First-principles data

DFT (r2SCAN) predicts that HT-clinoenstatite magnesium metasilicate has a calculated VBM–CBM gap of 5.49 eV. When MgSiO3 (enstatite, Pbca) is measured, the band gap is 8.8 eV (300 K, normal-incidence specular reflectance).
r²SCAN+rVV10 predicts that RbLuNiS₃ (P2₁/m, #11) has an electron effective mass me* along the b direction of 0.50 m_0, an electron effective mass at 7° from [101] of 3.5 m_0 and an electron effective mass at 9° from [101̄] of 28 m_0.
DFT (r2SCAN) gives La₂IrSn₂ (C2/m, #12) a free-carrier plasma frequency of 2.34 eV, an RMS Fermi velocity of 2.63 ×10⁵ m/s, a bulk resistivity × electron mean free path of 31.2 ×10⁻¹⁶ Ω m², a minimum plasma frequency of 1.94 eV, an ωp,max of 2.86 eV and a product of resistivity and electron mean free path along the most favourable axis of 23.8 ×10⁻¹⁶ Ω m².
r²SCAN+rVV10 shifted to the HSE06 gap predicts that Rb₂Sn₃Cl₈ (C2/m, #12) has an index of refraction at 589 nm approximately perpendicular to the bc-plane of 1.97, a principal refractive index at 589 nm (axis inclined 9° to c) of 2.00 and a real part of the refractive index for E ∥ b at 589 nm of 2.01.
DFT (r2SCAN) predicts that SrCa₂Fe₆As₆ (C2/m, #12) has a magnetic moment of 0.00 μB per atom.
r²SCAN+U predicts that Y2ZnMnO6 (P21/c) has an electron effective mass mn* (density of states) of 2.1 m_0, an electron effective density of states (Nc) at 300 K of 7.6e+19 cm⁻³, an energy distance to the next-lowest conduction band with the same spin orientation of 0.00 eV, an opposite-spin CB edge relative to the overall CB minimum of 0.95 eV, a hole effective mass of 5.9 m_0 and a valence-band density-of-states effective mass of 6.3 m_0.
r²SCAN+rVV10 predicts that Ag₂OsCl₄F₂ (C2/m, #12) has a Néel transition temperature of 20 K, a TMF of 30 K, a θCW of -38 K, a magnon band width of 8.4 meV, a maximum magnon velocity v_max of 5.1 km/s and a smallest spin wave velocity of 3.1 km/s.
r²SCAN+U predicts that RbMn(PO₄)₂ (P1̄, #2) has a volume per atom of 13.8 Å³/atom.
DFT (r2SCAN) predicts that FeCo5Zn2B2 (P4/mbm) has a zz component of the B electric-field-gradient tensor in its principal axis system of -0.50 ×10²¹ V/m², an electric field gradient asymmetry η at the boron nucleus of 0.52, a magnitude of the B quadrupole coupling constant of 0.492 MHz and a highest zero-field quadrupole resonance frequency of the B nuclei of 0.257 MHz.
r²SCAN+rVV10 predicts that BaSrVS₄ (P2₁/m, #11) has a VBM offset between the two spin channels of 1.54 eV and a fully spin-polarised energy range at the bottom of the conduction band of 0.63 eV.
r²SCAN+rVV10 gives Ce₂UP₃ (P3̄m1, #164) a volume per atom of 24.6 Å³/atom.
DFT (r2SCAN) gives Mn₃Fe₄ (I4/mmm, #139) a small-sphere absorption in water over the 400–700 nm range of 13 μm²/μm³ and a small-sphere absorption in water over the 700–1350 nm range of 3.7 μm²/μm³.